## ZrO2 in the polar orthorhombic phase (space group Pca2_1, No. 29) with uncompensated V_O on 1.56% of O sites, (111) film, in-plane strain 0% (biaxial), Zr32O63 cell, uniform P → −P path via the tetragonal structure
HSE06 on r2SCAN+rVV10 geometries results
theoretical Eg (at the transition state): 2.24 eV

## vacancy-compensated, anion-doped Pca2₁ HfO2 with N on 3.12% of anion sites and 1.56% of O sites empty, (001) film, biaxial misfit strain -2%, Hf32O61N2 computational cell
DFT-r2SCAN results
remark: not checked against measurements
theoretical Eg (counting any defect levels): 3.94 eV

## perovskite CaTiO3 with 1 Bi for Ca and 1 Na for Ca in 8 formula units, lowest arrangement found, stress-free, space group Pm
HSE06 on r2SCAN+rVV10 geometries results
remark: not checked against measurements
theoretical Eg: 3.41 eV

## Ruddlesden-Popper Sr4Hf3O10, (001) film at +2% biaxial strain, space group P21/c
HSE06 on r2SCAN+rVV10 geometries results
remark: not checked against measurements; the Ruddlesden-Popper cell can't hold tilts that may lower it
theoretical Eg: 5.55 eV

## lithium and phosphorus co-doped AlN, hexagonal BN-like polymorph with planarity enforced, 8.33% and 8.33% of cation sites respectively, σ = 0, single SQS configuration, Al40Li4P4N48
HSE06 on r2SCAN+rVV10 geometries results
remark: this method missed its lab check
theoretical Eg (counting any defect levels): 3.08 eV

## bilayer of α-In2Se3-type Ga2Te3 (fourfold side up) on α-In2Se3-type Ga2Te3 (fourfold side down) in AbBcA CaBbC stacking, anion positions in capital letters, lowest atomic plane first
HSE06 on r2SCAN+rVV10 geometries results
remark: not checked against measurements; a layer's own planes slip at some shifts, so it may keep its form only by symmetry
theoretical Eg: 0.49 eV

## La/Ga co-doped BaTiO3 perovskite (2 La replacing Ba and 2 Ga replacing Ti per 8 f.u.), space group Cm, single quasi-random configuration, relaxed stress-free cell
r2SCAN+rVV10 results
remark: not checked against measurements
theoretical Eg: 2.48 eV

## Si-Ce co-doped Pbcn HfO2 (6.25 cat.% Si, 6.25 cat.% Ce), σ = 0, single SQS configuration, Hf28Si2Ce2O64
HSE06 on r2SCAN+rVV10 geometries results
remark: not checked against measurements
theoretical Eg (counting any defect levels): 3.86 eV

## antipolar orthorhombic (Pbca) ZrO2 with Be on 3.12% of the cation sites and compensating vacancies on 1.56% of the O sites, clamped to the polar phase's (001) plane at -2% biaxial strain, in its own lowest orientation, one quasi-random Zr31BeO63 cell
DFT (LDA) results
remark: not checked against measurements
theoretical Eg (counting any defect levels): 3.69 eV

## wurtzite-structure AlN containing 4.17 at.% beryllium and 4.17 at.% germanium relative to total cations, unstressed, one Al44Be2Ge2N48 SQS, +P to −P along the lowest unconstrained path located, 48 f.u. switched
HSE06 on r2SCAN+rVV10 geometries results
theoretical Eg (at the transition state): 5.01 eV

## vacancy-compensated Al-doped HfO2 in the antipolar Pbca structure, 12.5% Al on cation sites, 3.12% V_O on O sites, in-plane lattice fixed to the polar phase's (001) plane at 0% biaxial strain, most stable orientation of this phase, one Hf28Al4O62 special quasirandom structure
DFT (LDA) results
remark: not checked against measurements
theoretical Eg (counting any defect levels): 3.90 eV

## P21/c ZrO2 with 6.25% of the cations replaced by Nd, charge-balanced by O vacancies at 1.56% site concentration, in-plane lattice fixed to the polar phase's (001) plane at -2% biaxial strain, most stable orientation of this phase, one Zr30Nd2O63 special quasirandom structure
HSE06 on r2SCAN+rVV10 geometries results
remark: not checked against measurements; 4f levels left out
theoretical Eg (counting any defect levels): 5.03 eV

## vacancy-compensated Sr-doped Pca2₁ Hf0.5Zr0.5O2, Sr on 3.12% of cation sites and vacancies on 1.56% of O sites, in-plane lattice fixed to the polar phase's (001) plane at +2% biaxial strain, most stable orientation of this phase, one Zr16Hf15SrO63 special quasirandom structure
HSE06 on r2SCAN+rVV10 geometries results
remark: not checked against measurements
theoretical Eg (counting any defect levels): 5.18 eV

## Al0.75Sc0.25N in the flat-layer P6_3/mmc-type hexagonal structure (planarity imposed), cation sites 6.25% occupied by Hf and 2.08% vacant for charge neutrality, wz (0001) in-plane lattice, ε∥ = -2%, 1 SQS, Al32Sc12Hf3N48
HSE06 on r2SCAN+rVV10 geometries results
remark: this method missed its lab check
theoretical Eg (counting any defect levels): 2.79 eV

## (110)-oriented BaTiO3/BaSnO3 perovskite superlattice, 3 and 1 cation planes in turn, stress-free, space group Pmm2
DD-PBE0 on r2SCAN+rVV10 geometries results
remark: not checked against measurements
theoretical Eg: 3.93 eV

## Si-Ti co-doped Pbcn HfO2 (6.25 cat.% Si, 6.25 cat.% Ti), σ = 0, single SQS configuration, Hf28Si2Ti2O64
DFT-r2SCAN results
remark: not checked against measurements
theoretical Eg (counting any defect levels): 3.61 eV